Computed values

AM05 run on Sn3HfS7Se, freestanding sheet finished: valence band maximum below the vacuum level = 6.43 eV
HSE06@PBE run on indium(II) sulfide (InS), freestanding sheet, uniaxially strained in-plane by +1.5%, normal to a shortest lattice vector finished: valence band maximum below the vacuum level = 6.87 eV